First-principles data

C7H3NO4Pb (10-1) surface (P21/c), terminated by H (out of OH2) over O (out of CO), CH, C, O, a half layer of Pb2C4, O, C (out of CO), C, OH (out of OH2) and N by r2SCAN+rVV10 => surface energy γ 0.29 J/m²
ZnZr2 (101) surface (I4/mmm), terminated by Zr over Zn by DFT-r2SCAN => surface energy γ 1.88 J/m²
CaPtSn (Pnma), (001) surface, ending in Ca over Pt by DFT-r2SCAN => surface energy γ 1.10 J/m²
AlInO4Zn (010) surface (Cmcm), terminated by 2 O over Zn by DFT-r2SCAN => surface energy γ 1.30 J/m²
ordered Mg0.5Zn0.5S (100) surface (Pna21), terminated by MgZnS2 over MgZnS2 by DFT-r2SCAN => surface energy γ 0.56 J/m²
FO3PSr (001) surface (P21/c), terminated by O over OF by DFT-r2SCAN => surface energy γ 0.38 J/m²
Ga2Li3 (01-12) surface (R-3m), terminated by a half layer of Li over Li and Ga by DFT-r2SCAN => surface energy γ 0.79 J/m²
NaGaCr2O8 (C2/m), (110) surface, ending in half a plane of O over Cr, half a plane of O and 2 O by DFT-r2SCAN => surface energy γ 0.58 J/m²
In2NTi6 (0001) surface (P-3m1), terminated by 2 Ti over TiIn by DFT-r2SCAN => surface energy γ 1.81 J/m²
Co(BF4)F (C2/c), (110) surface, ending in F over BF by r2SCAN+U => surface energy γ 0.23 J/m²
Ba3BiO6 (010) surface (P21/c), terminated by O over O and BaO by DFT-r2SCAN => surface energy γ 0.54 J/m²
PuRh2 (Fd-3m), (110) surface, ending in half a plane of PuRh over Rh, PuRh, Rh, PuRh, Rh, PuRh and Rh by DFT-r2SCAN => surface energy γ 1.78 J/m²
Al8C3N4 (10-14) surface (R-3m), terminated by AlN over Al2C by DFT-r2SCAN => surface energy γ 1.77 J/m²
Ba3IrO5 (001) surface (Immm), terminated by Ba over 2 O by DFT-r2SCAN => surface energy γ 0.73 J/m²
Cu2O5Sr2 (100) surface (Pbam), terminated by a half layer of O over SrO by DFT-r2SCAN => surface energy γ 1.18 J/m²
AgAsS (101) surface (Pnma), terminated by S over Ag by DFT-r2SCAN => surface energy γ 0.45 J/m²
Ca2NiZn (P21/m), (10-1) surface, ending in 2 Ca over Zn by DFT-r2SCAN => surface energy γ 0.47 J/m²
As2FeSc6 (10-10) surface (P-62m), terminated by Sc over As by DFT-r2SCAN => surface energy γ 0.98 J/m²
Y2CoRuO6 (P21/c), (010) surface, ending in 2 O over Y by r2SCAN+U => surface energy γ 1.56 J/m²
double perovskite CoIrLa2O6 (11-3) surface, terminated by O over 3 O by DFT-r2SCAN => surface energy γ 1.34 J/m²
Al2B3HO8 (100) surface (Pnma), terminated by H (out of O3H) over O, 2 Al, 2 O, 3 O (out of O3H) and 2 O by DFT-r2SCAN => surface energy γ 0.53 J/m²
α-ClCs (110) surface, terminated by ClCs over ClCs by r2SCAN+rVV10 => surface energy γ 0.27 J/m²
CaCu4P3 (102) surface (P4/mmm), terminated by Cu over P by DFT-r2SCAN => surface energy γ 0.67 J/m²
orthorhombic GaLaO3 (011) surface, terminated by a half layer of O over a half layer of Ga, a half layer of O and LaO by DFT-r2SCAN => surface energy γ 1.53 J/m²